PBEsol run on K2H4O2BrCl5 [P1] finished: average distance from Cl to its 2 nearest neighbors = 2.249 Å